Calculated properties

[HSE06 hybrid DFT] InGaZnO₄ (space group P2/m, no. 10), point defect Rh_Ga, Ga and Zn ordered in rows, charge 0, spin 1, about Cs symmetry, nucleus: Rh with 5 O at 2.01 to 2.05 Å, part of the defect and with the most spin (remark: transition-metal guests' couplings missed their lab check; the orbital term is left out, and may be large): isotropic ¹⁰³Rh hyperfine coupling a = 55.8 MHz, axial ¹⁰³Rh hyperfine coupling b (A∥ = a + 2b) = 24.2 MHz
[DD-PBE0 on HSE06 geometries] α-Al₂O₃ (space group R-3c, no. 167), point defect Rhᵢ, charge +2, spin 1/2, about Ci symmetry, nucleus: Rh with 6 O at 2.01 to 2.16 Å and 2 Al at 2.27 to 2.28 Å, part of the defect and with the most spin (remark: transition-metal guests' couplings missed their lab check; the orbital term is left out, and may be large): isotropic ¹⁰³Rh hyperfine coupling a = 50.1 MHz, axial ¹⁰³Rh hyperfine coupling b (A∥ = a + 2b) = -25.1 MHz